{"formula": "missing oxygen atom near the interface of o-Hf₀.₅Zr₀.₅O₂(100) on a-SiO₂", "case": "4.5 Å into the orthorhombic Hf0.5Zr0.5O2 from interface 2, at a site bonded to 1 Hf + 2 Zr", "xc": "HSE06", "remark": "one site in one model; a metastable level; this method missed its lab check", "vertical level above valence band of orthorhombic Hf0.5Zr0.5O2 (charge -1 to -2) [eV]": 5.85, "reorganization energy in the final charge state, q = -1 → -2 [eV]": 0.76, "vertical level above valence band of orthorhombic Hf0.5Zr0.5O2 (charge -2 to -1) [eV]": 4.26, "reorganization energy in the final charge state, q = -2 → -1 [eV]": 0.84, "1D configuration coordinate offset ΔQ, charge states -1/-2 [amu^½ Å]": 3.3}